- beta-silicon carbide, molybdenum at the carbon position, charge +2, Mo relaxed off the site, no free-carrier scattering, 1e20 defects/cm³: PBEsol (partly with r²SCAN force constants) + T-matrix and Boltzmann transport (remark: the same calculation in r2SCAN missed its lab check on dopants that give free carriers; the defect's scattering is probably a little low; from a small supercell, whose images affect the defect strongly) average inverse relaxation time for phonon-defect scattering at 2 THz (force-constant change ΔK only) 0.52 ns⁻¹, average inverse relaxation time for phonon-defect scattering at 3 THz (force-constant change ΔK only) 4.0 ns⁻¹, average inverse relaxation time for phonon-defect scattering at 4 THz (force-constant change ΔK only) 35 ns⁻¹, average inverse relaxation time for phonon-defect scattering at 6 THz (force-constant change ΔK only) 130 ns⁻¹, average inverse relaxation time for phonon-defect scattering at 8 THz (force-constant change ΔK only) 170 ns⁻¹, average inverse relaxation time for phonon-defect scattering at 12 THz (force-constant change ΔK only) 140 ns⁻¹